DFT results

Tl$_{2}$ZnSe$_{4}$ (P1, no. 1) was studied in r2SCAN meta-GGA, where its r2SCAN-calculated ε$_{inf}$ equals 12.13. orthorhombic BaZn$_{2}$As$_{2}$ was studied in r2SCAN+rVV10, where its formation enthalpy equals -0.85 eV per atom. Within RPBE, the (101) CrRh$_{2}$Te$_{4}$ surface (C2/m, no. 12) is found to have a CO adsorption energy (RPBE) of -1.00 eV. Within DFT (PBE), the HO-Si(O)(O)-Si-CH$_{3}$ dimer structure is found to have a strain and crowding energy E$_{strain}$+crowding of 0.58 eV per dimer and an ionisation energy of 4.25 eV. La on Th's site in Th5O6Se4 (I4/mmm) was studied in r2SCAN, against HSE06's band edges, where its donor depth below E$_{c}$ equals 1.77 eV. Within HSE06 hybrid DFT, ordered Cs$_{0.5}$KNa$_{0.5}$VO$_{3}$F (P-3m1, no. 164) is found to have a calculated bandgap of 5.36 eV. HfO2: polar orthorhombic HfO2 with 1 Si, 1 Y and 1 H added, and 2 Hf removed, structure f190cc was studied in PBEsol, where its energy referenced to the starting point equals -0.07 eV. the (10-12) CsPtSb surface (P6$_{3}$/mmc, no. 194) was studied in DFT (PBE), where its work function equals 3.20 eV. Within DFT (PBE), B2 ScRu (Pm-3m) is found to have a magnetic moment per atom of 0.00 μB per atom. Within r2SCAN+rVV10, the (10-11) ThCu$_{2}$P$_{2}$ surface (P-3m1, no. 164) is found to have an E$_{surf}$ of 0.91 J/m2. Within RPBE, the (001) Sm$_{2}$NiBi$_{4}$ surface (P-4m2, no. 115) is found to have an energy of carbon adsorption with the revised Perdew–Burke–Ernzerhof (RPBE) functional of 3.58 eV, a CH$_{3}$ adsorption energy (RPBE) of 1.00 eV and a ΔE(*C) − ΔE(*CH$_{3}$) (GGA-RPBE) of 2.58 eV. Within DFT (PBE), Rh$_{2}$BeH$_{2}$ (I4/mmm, no. 139) is found to have a density of 8.57 g/cm^3, an energy relative to competing phases of 41 meV/atom, a cohesive energy of 4.14 eV per atom and a total density of states (TDOS) at E$_{F}$ of 0.40 per eV per atom.